First-principles data

ordered GaAlSTe0.5Se1.5 (P1, No. 1) by r2SCAN → mean distance from Te to its 3 nearest neighbours 2.628 Å